formula & space group & method & total energy with respect to the P41212 structure [meV per atom] \\
\hline
alpha-quartz GeO2 & P3121 & GGA-PBE & -0.47 \\